DFT-HSE06 gives an O vacancy near the SiO2/strained-Si0.75Ge0.25(001) interface, strain set by Si (2.7 Å into the amorphous SiO2 from interface 1, at a site bonded to 2 Si) (remark: one site in one model; one charge is only metastable; this method missed its lab check) a (+1/0) charge transition level above the VBM of Si0.75Ge0.25 of -2.93 eV, a trap depth below the Si0.75Ge0.25 conduction band edge, +1/0 transition of 3.84 eV, a Fermi level above the amorphous SiO2 VBM at which charge states +1 and 0 have equal formation energy of 0.98 eV and a separation between the amorphous SiO2 conduction-band edge and the +1/0 trap level, EC − Et of 6.50 eV.